{"formula": "BaTi2As2O", "sg": "P4/mmm", "xc": "LDA", "shear modulus [GPa]": 45, "modulus of elasticity [GPa]": 116}
{"formula": "Dy2Sn2O7", "sg": "Fd-3m", "xc": "r²SCAN", "shear modulus [GPa]": 104, "modulus of elasticity [GPa]": 264}
{"formula": "rhombohedral indium hafnium selenide In4HfSe8", "sg": "R3m, rhombohedral", "xc": "r2SCAN+rVV10", "shear modulus [GPa]": 19, "modulus of elasticity [GPa]": 51}
{"formula": "monoclinic C2 Cs1 O6 Pr1", "sg": "C2/c, monoclinic", "xc": "r2SCAN+rVV10", "shear modulus [GPa]": 24, "modulus of elasticity [GPa]": 63}
{"formula": "La2CuAl", "sg": "P21/m", "xc": "r²SCAN", "shear modulus [GPa]": 18, "modulus of elasticity [GPa]": 49}
{"formula": "orthorhombic intermetallic ScPd3Au2", "sg": "Cmmm, orthorhombic", "xc": "r²SCAN", "shear modulus [GPa]": 57, "modulus of elasticity [GPa]": 152}
{"formula": "orthorhombic sodium silver selenide Na3AgSe2", "sg": "Ibam, orthorhombic", "xc": "r²SCAN", "shear modulus [GPa]": 14, "modulus of elasticity [GPa]": 37}
{"formula": "cubic intermetallic TaMnRu2", "sg": "Fm-3m, cubic", "xc": "r²SCAN", "shear modulus [GPa]": 106, "modulus of elasticity [GPa]": 277}